Computed values

TiN(111), with a full layer of O in the places of the next N, and H on one O in three versus methylated amorphous SiO2 (a model of SiOCH), with 2.8 Si-CH3 and 1.4 OH per nm², initial uptake of bis(ethylcyclopentadienyl)ruthenium after the inhibitor bis(dimethylamino)dimethylsilane (100 Pa; a layer with a one-molecule gap in each cell wherever it stays, which leaves SiOCH with none), precursor pressure at the surface 10 Pa / transition-state theory on rev-vdW-DF2//r2SCAN+rVV10 (no better than guessing on published processes) (remark: this method missed its lab check on sticking probabilities; first steps on ideal surfaces, not a film's selectivity; one patch of a glass that a learned potential made; the slab may have a lower form; this approach missed its lab check on selectivity; uptake on SiOCH may be too high; uptake on oxidised TiN is rough) / log₁₀ of the uptake selectivity ratio, oxidized TiN over SiOCH, at 250 °C 2.3 / log₁₀ of the uptake selectivity ratio, oxidized TiN over SiOCH, at 350 °C 1.3